| compound | system | functional | remark | isotropic static electronic polarizability [Å³] |
|---|---|---|---|---|
| gaseous Hf(NMe2)2(OH) | name: bis(dimethylamido)(hydroxo)hafnium | ωB97M-V without VV10//ωB97X-D3(BJ) | not checked against measurements | 19.3 |
| gaseous GaMe2F | name: fluorodimethylgallium | ωB97M-V without VV10//ωB97X-D3(BJ) | not checked against measurements | 7.94 |
| gaseous Fe(C4H6)(CO)2 | name: (butadiene)dicarbonyliron | ωB97M-V without VV10//ωB97X-D3(BJ) | not checked against measurements; a ground state's spin is unsure | 16.6 |
| gaseous SiF3(OtBu) | name: (tert-butoxy)trifluorosilane | ωB97M-V without VV10//ωB97X-D3(BJ) | not checked against measurements | 11.1 |